Crystal & Symmetry & Case & Method & Theoretical electronic band gap [eV] & measured \\
\hline
cubic ordered Mg₀.₇₅Cd₀.₂₅S & P4̄3m & -2.25% uniaxial strain along [001] & DFT-HSE06 & 3.71 & - \\
orthorhombic CsAuZnSe₂ (cesium gold zinc selenide) & Cmme & - & AM05 & 1.75 & - \\
monoclinic K₂Li₂PtO₄ (potassium lithium platinum oxide) & C2/m & +1% uniaxial strain along [001] & DFT (LDA) & 1.25 & - \\
monoclinic Sn₂OBr₂ & C2/m & - & rVV10 & 1.95 & - \\
trigonal SrPb₂S₃ (strontium lead sulfide) & P3̄m1 & - & DFT-PBEsol & 1.03 & - \\
CuAu-type In₀.₅Ga₀.₅As & - & - & DFT-HSE06 & 0.68 & In0.5Ga0.5As (alloy): band gap = 0.8 eV (polycrystal, 100 K, direct, n = 5e16 to 2.5e18 cm-3, photoconductivity) \\
cubic SrTiF₆ (strontium titanium fluoride) & Fm3̄m & - & DFT-PBEsol & 4.95 & - \\
rhombohedral ordered Nb₀.₅Ta₀.₅C & R3̄m & - & DFT-PBEsol & 0.00 & - \\
V2Pt3Zn & P4/mmm & -0.75% uniaxial strain along [001] & r2SCAN+SOC & 0.00 & - \\
tetragonal Nb-Cr compound Nb₃Cr & P4/mmm & - & HISS & 0.00 & - \\
monoclinic Rb₂KTlCl₄ (rubidium potassium thallium chloride) & P2/m & - & DFT-PBEsol & 3.94 & - \\
MgZn2SeTe2 & P3m1 & +3.6% uniaxial strain along [0001], other dimensions held & DFT-HSE06 & 1.38 & - \\